First-principles data

We ran transition-state theory on RPBE//r²SCAN+rVV10 on the reaction O-SiH(NMe2)(OH)* + H2O → O-SiH(OH)2* + HNMe2 (co-reactant's ligand exchange; following O-H* + SiH(NMe2)3 → O-SiH(NMe2)2* + HNMe2 and then O-SiH(NMe2)2* + H2O → O-SiH(NMe2)(OH)* + HNMe2; the grafted Si is bonded to one O of the surface) on (101) surface of α-cristobalite SiO₂ with 4.9 Q³ silanols per nm² (simulation box cross-sectional area: 1.63 nm2) (remark: r2SCAN+rVV10 missed its lab check on barriers; a higher saddle may lie on the way) and found that its log10 of the rate constant of crossing the barrier in s⁻¹ (from the adsorbed state, 300 °C) is 4.5 and its log10 of the rate constant of crossing the barrier in s⁻¹ (from the adsorbed state, 400 °C) is 5.6. We ran ωB97X-D3(BJ) on the transition state for gas-phase ligand exchange between MoCl₄ and GeH₄ to give MoHCl₃ and GeH₃Cl (triplet channel) and found that its Mo-Cl distance (breaking bond) is 2.45 Å, its Mo-Cl Mayer bond order (breaking bond) is 0.72, its Ge-H distance (breaking bond) is 1.84 Å, its Ge-H Mayer bond order (breaking bond) is 0.29, its Mo-H distance (forming bond) is 1.71 Å and its Mo-H Mayer bond order (forming bond) is 0.65. When CHCHCCHCHCO/Rh(100) is calculated with optB88-vdW//rev-vdW-DF2 (remark: the same calculation in rev-vdW-DF2 missed its lab check), the formation energy (against CH4(g), H2O(g) and H2(g)) is 5.08 eV. When Mn on the Si site at the coincidence interface between B20 CoSi(001) and O-terminated α-quartz SiO₂(0001) (one impurity atom per 1.54 nm², near-coincidence match of 8:7 surface cells, in-plane rotation 0°, misfit accommodated by straining SiO₂ 2.9% and 1.8%) is calculated with GGA-PBEsol (remark: the same calculation in r2SCAN missed its lab check; an idealized interface, with no sites tried inside the SiO2; the partner has distorted; the host has moments that may be an artifact; the interface was relaxed in a higher electronic state; the fracture surfaces are metastable; the conductor would break within itself first; the bare oxygen-rich face may have a lower form), the Rice-Wang change in the work of separation per solute atom (negative if embrittling) (solute on the CoSi fracture surface) is -0.11 eV. We ran LAK on r²SCAN geometries on an O atom (bonded to 1 In and 3 Zn; 3.15 Å from the defect) at an O vacancy (charge 0; the missing O was bonded to 2 In and 2 Zn; nearest metals Zn at 1.5 Å, In at 1.9 Å, In at 2.0 Å, Zn at 2.9 Å and Zn at 3.5 Å) in amorphous In-Ga-Zn oxide (In:Ga:Zn = 5:1:3) (remark: such values missed their lab check; a learned potential made the glass; the structure isn't a minimum in HSE06) and found that its quadrupole coupling C_Q of ¹⁷O is -0.90 MHz. When the decomposition of surface-bound HCOOH to surface-bound COOH and hydrogen adatom on Ir(100) is calculated with RPBE//rev-vdW-DF2, the activation barrier from the adsorbed reactant is 0.53 eV and the energy of the transition state relative to the gas-phase reactant is 0.33 eV. We ran r²SCAN on an O atom (bonded to 3 Ga; 3.15 Å from the defect) at an O vacancy with one H 2.6 Å away (charge -1; as H on metal; the missing O was bonded to 4 Ga; the metals nearest to the vacant site are Ga at 1.5 Å, Ga at 1.8 Å, Ga at 2.3 Å, Ga at 2.3 Å and Ga at 3.3 Å) in amorphous Ga2O3 (remark: such values missed their lab check; a learned potential made the glass; metals trap two of the electrons) and found that its quadrupole coupling C_Q of ¹⁷O is 4.34 MHz and its field-gradient asymmetry η is 0.41. We ran DD-r²SCAN on the (N_O + Y_Hf) complex in monoclinic HfO₂ (lowest-energy configuration for each charge state) (remark: not checked against measurements) and found that its relaxation volume (charge +4, Fermi level at the valence band top) is 16.5 Å³, its relaxation volume (charge +4, Fermi level at the conduction band bottom) is 21.5 Å³, its slope of the formation energy with tensile biaxial strain in the (001) plane (charge +4, Fermi level at the valence band top) is -199 meV/% and its slope of the formation energy with tensile strain under uniaxial stress along [100] (charge +4, Fermi level at the valence band top) is -39 meV/%. When a C atom (in C2H5Zn; bonded to 3 H and C) of reacted ZnEt2 (split into C2H5Zn (on O) and C2H5 (on Al)) on bare amorphous Al2O3 (coverage 0.90 per nm²) is calculated with r²SCAN on r²SCAN+rVV10 geometries (remark: one small patch, and a learned potential made the glass; other products may be lower), the Bader charge of C (ground state) is 0.07 e, the Bader charge of C (with the core hole, counting its charge) is -1.07 e and the adsorbate's gain of Bader electrons with the core hole (which overstates the charge transfer) is 0.10. When Ta diffusion along the coincidence interface of Ru(0001) with Ta-terminated WC-type TaN(0001) (matched at 16:13 surface cells, rotated by 13.9°, TaN strained by 2.2% and 2.2%) is calculated with r²SCAN (remark: this method missed its lab check; an idealized interface; metastable, as the host can rebuild around the defect), the activation energy including any defect formation (along [2-1-10]) is 3.89 eV, the activation energy including any defect formation (along [01-10]) is 3.89 eV, the activation energy in the easiest direction minus the bulk's is -1.20 eV and the activation energy in the easiest direction minus the bulk's, plus the segregation energy is -1.41 eV. We ran PBE0-D4//rev-vdW-DF2 on the sublimation In2(C8H15N2)2(Me)4(s) → In2(C8H15N2)2(Me)4(g) (C8H15N2 has SMILES CC(C)(C)N=C1CCC[N-]1) (molecular solid, P21/c, 4 f.u. per primitive cell, assumed isostructural with the aluminum analogue) (remark: the same calculation in rev-vdW-DF2 missed its lab check on differences between like compounds; the real compound may be bridged, and far less volatile) and found that its static sublimation energy (no vibrations) is 121.9 kJ/mol, its sublimation enthalpy at 298 K (estimated as the static energy minus 2RT) is 117.0 kJ/mol and its D4 dispersion part of the static sublimation energy is 144.7 kJ/mol. We ran r²SCAN ΔSCF on the (Al_Si + Fᵢ) complex in 4H-SiC [#186] (4H polytype, charge 0, on the Si site with 4 C at 1.88 to 1.89 Å, atom: C with 1 F at 1.46 Å and 3 Si at 1.86 to 1.88 Å, 1.5 Å from the defect) (remark: such values missed their lab check) and found that its core-level C 1s binding-energy shift (relative to the same site in the perfect crystal) is 2.11 eV, its core-level C 1s binding-energy shift (relative to the mean over C's sites in the perfect crystal) is 2.13 eV, its initial-state part of the C 1s shift (relative to the same site in the perfect crystal) is 1.82 eV and its final-state (screening) part of the C 1s shift (relative to the same site in the perfect crystal) is 0.29 eV. We ran GGA-PBEsol on In_2 on clean Si(100)-p(2×2) with buckled dimers (most stable cluster geometry obtained, surface reaction not included) (remark: the same calculation in r2SCAN+rVV10 missed its lab check) and found that its binding energy per atom against isolated adatoms (positive if bound) is 0.01 eV, its energy to detach one atom as an isolated adatom is 0.02 eV and its binding energy per atom against free atoms (positive if bound) is 2.89 eV. We ran harmonic transition-state theory on rev-vdW-DF2 on NH₃* + O* → NH₂* + OH* on the Si-terminated (021) surface of ZrSi₂, indexed with axes c < a < b (remark: this method missed its lab check on barriers) and found that its log10 of the forward rate constant in s⁻¹ (200 °C, per site at unit coverages) is 7.5, its log10 of the forward rate constant in s⁻¹ (300 °C, per site at unit coverages) is 8.3, its log10 of the forward rate constant in s⁻¹ (400 °C, per site at unit coverages) is 8.9 and its log10 of the backward rate constant in s⁻¹ (300 °C, per site at unit coverages) is 4.4. We ran ωB97X-D3(BJ) on the gas-phase abstraction Hf(N(CH3)2)4 + OH → Hf(CH3NCH2)(N(CH3)2)3 + H2O and found that its Hirshfeld charge on the Hf in the first product is 0.71 e, its O-H distance (new bond in the second product) is 0.96 Å, its O-H Mayer bond order (new bond in the second product) is 1.00 and its Hirshfeld charge on the O in the second product is -0.33 e. When gaseous Cu(OEt) (name: ethoxocopper) is calculated with binary-encounter-Bethe (BEB) theory on G0W0 levels//ωB97X-D3(BJ) (remark: not checked against measurements), the electron-impact ionization rate coefficient (Maxwellian electrons, kT = 2 eV) is 4e-16 m³/s, the electron-impact ionization rate coefficient (Maxwellian electrons, kT = 3 eV) is 2.8e-15 m³/s, the electron-impact ionization rate coefficient (Maxwellian electrons, kT = 5 eV) is 1.6e-14 m³/s and the electron-impact ionization rate coefficient (Maxwellian electrons, kT = 10 eV) is 8.1e-14 m³/s.